Calculated properties

## Mg3Au4Ga2 (space group C2/m)
DFT-r2SCAN results
real permittivity ε′ at 633 nm: -14
ε2 at 633 nm: 13

## Ba4Pa3VO12 (space group Im-3m)
DFT-r2SCAN results
real permittivity ε′ at 633 nm: 5.1
ε2 at 633 nm: 2.2

## MgZr2Ru5B2 (space group P4/mbm)
DFT-r2SCAN results
real permittivity ε′ at 633 nm: 4.6
ε2 at 633 nm: 18

## Zr2V3W (space group R-3m)
DFT-r2SCAN results
real permittivity ε′ at 633 nm: 3.5
ε2 at 633 nm: 35

## Ti4RuZn3 (space group P4/mmm)
DFT-r2SCAN results
real permittivity ε′ at 633 nm: 0.96
ε2 at 633 nm: 24

## CaYAl (space group P63/mmc)
DFT-r2SCAN results
real permittivity ε′ at 633 nm: -6.9
ε2 at 633 nm: 18

## PtTi2Te6 (space group P-31m)
r2SCAN+rVV10 results
real permittivity ε′ at 633 nm: 8.7
ε2 at 633 nm: 11

## BaPd8As4 (space group I4/m)
DFT-r2SCAN results
real permittivity ε′ at 633 nm: -6.4
ε2 at 633 nm: 14

## Hf2Al3C4 (space group P63/mmc)
DFT-r2SCAN results
real permittivity ε′ at 633 nm: 12
ε2 at 633 nm: 5.0

## La2Ru2Ge2B (space group C2/m)
DFT-r2SCAN results
real permittivity ε′ at 633 nm: 9.1
ε2 at 633 nm: 17

## Rb3Mn4F12 (space group Im-3m)
r2SCAN+U results
real permittivity ε′ at 633 nm: 1.2
ε2 at 633 nm: 0.07

## Cu3Se4 (space group C2/m)
DFT-r2SCAN results
real permittivity ε′ at 633 nm: -4.2
ε2 at 633 nm: 9.7

## La2NiBi4 (space group P-4m2)
r2SCAN+rVV10 results
real permittivity ε′ at 633 nm: 1.5
ε2 at 633 nm: 7.8

## Pd3Ag (space group Cmmm)
DFT-r2SCAN results
real permittivity ε′ at 633 nm: -11
ε2 at 633 nm: 16

## Zr5Ga (space group P4/mmm)
DFT-r2SCAN results
real permittivity ε′ at 633 nm: -5.1
ε2 at 633 nm: 20

## MgGa6Al (space group P4/mmm)
DFT-r2SCAN results
real permittivity ε′ at 633 nm: -22
ε2 at 633 nm: 50